HSE06 ΔSCF on r2SCAN+rVV10 geometries predicts that a C atom (in C6H10; bonded to 3 H and C; one of 2 alike) of reacted 3-hexyne (turned into C7H13 (with CH3 from the slab, on Si)) on α-cristobalite SiO2(101) with 2.4 OSiMe3 and 2.4 OH per nm² (coverage 0.61 per nm²) (remark: not checked against measurements; one of several forms of this termination; other products may be lower) has a core-level C 1s binding-energy shift (relative to C bonded to 3 H and C in gaseous hexyne) of -1.48 eV.